First-principles data

formula; symmetry; case; theory; remark; result
Mg3CdTe4; P-43m; C on Mg's site, an ordered alloy; HSE06; -; PL FWHM (300 K, electron capture, initial charge +1) 0.32 eV
ferroelectric lithium niobate; -; Gd dopant on a Li site; DD-RSH-CAM; -; PL band width W(300 K) for hole capture by the +1 state 0.63 eV
indium gallium zinc oxide; R3m; Ba dopant on a Zn site; HSE06; -; PL FWHM (300 K, electron capture, initial charge +1) 0.60 eV
HfSiO4; I41/amd; W on Si's site; HSE06; -; PL FWHM (300 K, electron capture, initial charge +2) 0.85 eV
ZrSiO4; I41/amd; interstitial Mg; DD-RSH-CAM; "the carriers may be the host's own; a lower state may be missing; this method missed its lab check on levels"; PL band width W(300 K) for hole capture by the +1 state 0.75 eV
HfZrO4; P21; interstitial Cr, an ordered alloy; HSE06; "a lower state may be missing; this method missed its lab check on levels"; PL band width W(300 K) for hole capture by the +2 state 0.66 eV
zinc-blende CdTe; F-43m; As on Cd's site; DD-RSH-CAM; a lower state may be missing; PL band width W(300 K) for hole capture by the 0 state 0.48 eV
ordered Mg0.25Zn0.75Se; P-43m; Na dopant on a Mg site, an ordered alloy; DD-RSH-CAM; "not converged with the cell's size; a lower state may be missing; a charge may not be stable; this method missed its lab check on levels"; PL FWHM (300 K, electron capture, initial charge 0) 0.38 eV